Compound	System	Theory	Remark	Reacting Ta-Cl distance at the transition state [Å]	Reacting Ta-W distance at the transition state [Å]	Reacting Cl-W distance at the transition state [Å]
bare W(110)	reaction TaCl5 → TaCl4* + Cl* at a full inhibitor layer of butanethiol (bound by BuSH → C4H9* + S* + ½ H2; 2.7 per nm²), 1.48 nm² cell	r2SCAN+rVV10	the inhibitors move aside, over an unknown barrier	3.20	3.13	2.39